Calculated properties

RPBE on r2SCAN+rVV10 geometries predicts that one Na atom on a free-standing 1H-MoSe2 sheet with an isolated Mo vacancy (remark: the same calculation in r2SCAN+rVV10 missed its lab check) has a −ΔE_ads at the most stable site, relative to the free atom of 2.04 eV, an ETS (through-sheet penetration, free atom = 0) of -1.08 eV, an energy at the most stable site relative to an adatom on the pristine sheet of -1.50 eV and an energy change from an adatom on the pristine sheet to the transition state for crossing the sheet of -0.54 eV.
RPBE on r2SCAN+rVV10 geometries predicts that one Pd atom on free-standing pristine monolayer WSe2 in the 1H phase, under 2% biaxial tension (remark: the same calculation in r2SCAN+rVV10 missed its lab check) has a −ΔE_ads at the most stable site, relative to the free atom of 1.30 eV and an ETS (through-sheet penetration, free atom = 0) of 1.67 eV.
r2SCAN+rVV10 gives single Y atom on freestanding 1H-phase MoS2 monolayer with both S atoms removed from each of two neighbouring columns (remark: this method missed its lab check; a lower state that displaces an atom of the sheet isn't counted) a −ΔE_ads at the most stable site, relative to the free atom of 6.25 eV, an energy relative to bulk Y at its deepest site of -1.92 eV and an energy at the most stable site relative to an adatom on the pristine sheet of -3.61 eV.
RPBE on r2SCAN+rVV10 geometries predicts that one Fe atom on free-standing graphene with a single C vacancy whose 3 rim atoms are replaced by N (remark: the same calculation in r2SCAN+rVV10 missed its lab check) has a −ΔE_ads at the most stable site, relative to the free atom of 3.79 eV, an ETS (through-sheet penetration, free atom = 0) of -2.02 eV, an energy at the most stable site relative to an adatom on the pristine sheet of -3.82 eV and an energy change from an adatom on the pristine sheet to the transition state for crossing the sheet of -2.04 eV.